At the r2SCAN+SOC level, the (100) surface of CaRuGa2 [Pnma] (3.7 Å film) shows a near-Fermi-level density of states (DOS, window half-width ≈ 0.2 eV) of 0.755 states/eV per atom.
According to GGA-PBEsol, cubic NbFeIrAl(110) [#216] (8.6 Å film) (remark: doubtful) has a surface formation energy of 2.26 J m⁻².